Simulation summary

[hybrid DFT (HSE06)] Mn2GeI6 (P-31m): computed electronic band gap = 3.34 eV
[hybrid DFT (HSE06)] Y6PuO12 (R-3): computed Eg^dir = 2.78 eV
[DFT (r2SCAN)] Ca2Ni3IrSn4 (P-4m2): enthalpy of formation = -0.42 eV atom⁻¹
[DFT (r2SCAN)] TaNi7 (P-6m2): nearest-neighbour spacing d(Ni–Ni) = 2.43 Å, nearest-neighbour Ta–Ni distance = 2.52 Å